{"compound": "4H-SiC", "space_group": "P63mc", "system": "As on Si's site next to a vacancy of C, in its lowest form at each charge", "method": "HSE06", "remark": "it may have changed its form; not checked against measurements", "CTL (0/-1) referenced to the valence band edge, +2% in-plane biaxial strain on (001) [eV]": 1.982}